First-principles data

compound & symmetry & case & method & remark & mean radial displacement of the defect's first coordination shell (positive outward) [Å] & largest atomic shift in the host crystal [Å] \\
\hline
Pd$_2$Ni$_{12}$Ge$_7$ & P-6, #174 & neutral V$_{Ge}$ center (site 1 of 3), 42-atom cell & r2SCAN & - & -0.057 & 0.254 \\
Y$_6$InTe$_5$ & C2/m, #12 & neutral V$_{Y}$ center (site 1 of 2), 36-atom cell & r2SCAN & - & -0.023 & 0.119 \\
Nb$_2$RuPd$_5$ & Pbam, #55 & neutral V$_{Pd}$ center (site 2 of 3), 32-atom cell & r2SCAN & - & -0.059 & 0.188 \\
ordered ZrI$_{0.5}$Br$_{2.5}$ & Amm2, #38 & neutral I$_{Br}$ center (site 2 of 3), 32-atom cell & r²SCAN+D3(BJ) & - & 0.028 & 0.123 \\
ordered Sc$_{3.5}$Ga$_{1.5}$N & Cmmm, #65 & neutral V$_{N}$ center, 24-atom cell & r2SCAN & - & 0.037 & 0.093 \\
NpB$_2$ & P6/mmm, #191 & neutral V$_{B}$ center, 24-atom cell & PBEsol & - & 0.085 & 0.085 \\
cubic Cd1 F6 Mn1 Tl2 & Fm$\bar{3}$m & neutral Mn on the Tl site, supercell size: 30 atoms & r2SCAN & - & -0.193 & 0.940 \\
Ba5InSi2 & I4/mcm & neutral Si vacancy, 32-atom cell & r2SCAN & - & 0.012 & 0.243 \\
LaSc$_2$NO$_2$ & P-3m1, #164 & neutral V$_{Sc}$ center, 24-atom cell & r2SCAN & - & 0.172 & 0.212 \\
PtNiPb$_2$O$_6$ & R3, #146 & neutral V$_{O}$ center (site 2 of 2), 40-atom cell & r2SCAN & not the ground state & 0.035 & 0.472 \\
InBr & Cmcm, #63 & neutral V$_{Br}$ center, 24-atom cell & PBEsol & - & -0.186 & 0.670 \\
V$_2$MoGe$_6$ & C222, #21 & neutral vanadium on the Ge site (next to 5 Ge, 3 Mo and 2 V), 36-atom cell & r2SCAN & - & -0.036 & 0.097 \\